Simulation summary

A substitutional B atom adjacent to Cr at an interstitial site (B_Si–Cr_i) in Si (charge +1, spin 2, about Cs symmetry, nucleus: Si with 1 B at 2.19 Å, 3 Si at 2.38 to 2.45 Å and 1 Cr at 2.61 Å, 2.61 Å from the atom with the most spin) was studied in PBEsol on HSE06 geometries (remark: the isotropic part lacks core polarization), where its ²⁹Si Fermi contact term equals 2.16 MHz and its anisotropic part b of the silicon-29 hyperfine interaction (where A∥ = a + 2b) equals -1.93 MHz.

Within r2SCAN on HSE06 geometries, Mn replacing Si (Mn_Si) in 4H-SiC (4H polytype, charge 0, spin 3/2, on the hexagonal site of Si, about C3v symmetry, nucleus: Si with 4 C at 1.88 to 1.89 Å, 3.09 Å from the atom with the most spin, mean of 6 alike) (remark: may be spin-contaminated; the isotropic part lacks core polarization) is found to have a ²⁹Si Fermi contact term of -10.8 MHz and an anisotropic part b of the silicon-29 hyperfine interaction (where A∥ = a + 2b) of -0.76 MHz.